With r²SCAN, we obtain for potassium ruthenate (K₂RuO₄) [Pnma] a heat of formation of -1.47 eV per atom.
With r2SCAN+rVV10, we obtain for Sr₂Au₃Hg intermetallic [Cm] a heat of formation of -0.71 eV per atom.
Calculations on GaAlSbAs [R3m] with r2SCAN+rVV10 yield a heat of formation of -0.30 eV per atom.
Calculations on ScZrSe2 [R-3m] (no spin) with r²SCAN yield a heat of formation of -1.49 eV per atom.
Calculations on lithium calcium magnesium oxide (LiCa₂₄Mg₇O₃₂) [Fmmm] with r2SCAN0 yield a heat of formation of -3.00 eV per atom.
Calculations on TiSe2 [R-3m] (no spin) with r2SCAN+rVV10 yield a heat of formation of -1.29 eV per atom.
Calculations on NdNi₂Al₅ intermetallic [Immm] with r²SCAN yield a heat of formation of -0.62 eV per atom.
Calculations on sodium erbium indium bromide (Na₂₄Er₇InBr₄₈) [P1̄] with r2SCAN+rVV10 yield a heat of formation of -1.87 eV per atom.
Calculations on Bi₄Sb₃S [Pm] with r2SCAN+rVV10 yield a heat of formation of -0.01 eV per atom.
With r²SCAN, we obtain for GdPtGa₂ intermetallic [Cmcm] a heat of formation of -0.97 eV per atom.
Calculations on TaMn₃Ni₁₂ intermetallic [P4/mmm] with r²SCAN yield a heat of formation of -0.23 eV per atom.
Calculations on Zr3NbC4 [R-3m] with GGA-PBEsol yield a heat of formation of -0.86 eV per atom.
With r2SCAN+rVV10, we obtain for SrSbO2Cl [Cmcm] a heat of formation of -2.38 eV per atom.
With r2SCANh, we obtain for lanthanum scandium indium oxide (LaSc₁₅In₁₆O₄₈) [R3] a heat of formation of -2.82 eV per atom.
With r2SCAN+U, we obtain for Ba₁₆ZnSc₇Mo₈O₄₈ [Fmmm] a heat of formation of -3.05 eV per atom.
Calculations on Ca4Sb2Te [I-42d] with HSE yield a heat of formation of -1.36 eV per atom.
With r²SCAN, we obtain for hexagonal terbium hydroxide [P6₃/m] a heat of formation of -2.12 eV per atom.
With r²SCAN, we obtain for lithium tantalum niobium oxide (Li₈TaNb₇O₂₄) [R3] a heat of formation of -2.81 eV per atom.
Calculations on LuCuW2O8 [P2/c] with r²SCAN yield a heat of formation of -2.45 eV per atom.
With r²SCAN, we obtain for CuGaSeS [I212121] a heat of formation of -0.64 eV per atom.
With r2SCAN+rVV10, we obtain for Pb₂CdO₂Cl₂ [C2/m] a heat of formation of -1.43 eV per atom.
Calculations on radium cobalt vanadium oxide (RaCo₂V₂O₈) [I4₁/acd] with r2SCAN+U yield a heat of formation of -2.30 eV per atom.
With r2SCAN+rVV10, we obtain for strontium manganese tin oxide (Sr₂MnSn₂O₈) [C2/m] a heat of formation of -2.43 eV per atom.
With r2SCAN0, we obtain for Sr₁₆Si₇O₂₉(NO₃) [P1] a heat of formation of -3.13 eV per atom.